Calculated properties

compound & symmetry & system & functional & remark & formation energy from the elements [eV per atom] & experiment \\
\hline
magnesium thioaluminate & I-4 & - & r2SCAN & - & -1.41 & - \\
Hf2SiGeO8 & I-4m2 & 1 + 1 superlattice & r2SCAN & - & -3.20 & - \\
LiNbO3-type zinc metagermanate & - & - & SevenNet-0 (machine-learned potential) & - & -1.52 & - \\
Nb1 Pt1 Si1 & Pnma & - & WC & doubtful: it includes the strain energy of another functional's geometry & -0.86 & - \\
Cd1 In1 Na1 S3 & Cm & - & LAK & doubtful: it includes the strain energy of another functional's geometry & -1.08 & - \\
cobalt digermanide & I4/mcm & - & r2SCAN & - & 0.03 & - \\
B3 W2 & Cmcm & - & r2SCAN & - & -0.19 & - \\
Au2 Ba2 Cd1 Mg4 Zn1 & P4mm & 1 + 1 superlattice & r2SCAN & - & -0.41 & - \\
C4 Cu2 K1 Rb1 & P4/mmm & 1 + 1 superlattice & PBEsol & - & 0.37 & - \\
Fe1 Pt1 Ru1 & I4mm & - & PBEsol & not the ground state & -0.01 & - \\
C1 N1 Ta1 Ti1 & C2/m & - & HSE06 & doubtful: it includes the strain energy of another functional's geometry & -1.20 & - \\
AlInSe2 & Pmmm & 3 + 3 superlattice & HSE06 & - & -0.55 & - \\
Bi1 Cd4 Cs4 P2 Sb1 & P4mm & 2 + 2 superlattice & PET-OMat-S (machine-learned potential) & - & -0.32 & - \\
In2Au4BiSb & Amm2 & 2 + 2 superlattice & PET-OMAD-S (machine-learned potential) & - & -0.12 & - \\
UCo4Sn & F-43m & - & HSE06 & doubtful: it includes the strain energy of another functional's geometry & 0.34 & - \\
Mg2 Pt3 Ta1 & P4/mmm & - & LDA & doubtful: it includes the strain energy of another functional's geometry & -0.79 & - \\
S1 Te1 Zn2 & I-42d & - & HSE06 & - & -0.74 & - \\
Cr1 Ru3 Zn2 & P4/mmm & - & MACE-MPA-0 (machine-learned potential) & - & 0.06 & - \\
Cu1 La1 Pt1 Zn2 & P4/nmm & - & PET-OMAD-S (machine-learned potential) & doubtful: it relaxed to a cell whose proportions differ from the given one's by over 8% & -0.49 & - \\
Au1 Cu1 Fe1 Pt1 & I-4m2 & - & LDA & - & 0.00 & - \\
PdCu4Au2 & P-4m2 & - & PBEsol & - & 0.04 & - \\
As2 Hf1 Mn2 & I4/mmm & - & vdW-DF-cx & doubtful: it includes the strain energy of another functional's geometry & -0.21 & - \\
Mg4Ta2Pd3Pt3 & Pmma & 2 + 2 superlattice & PET-MAD-S 1.6 (machine-learned potential) & - & -0.69 & - \\
rock-salt lead sulphide & - & - & HSE06 & - & -0.55 & formation enthalpy = -100.4 kJ/mol (298 K) \\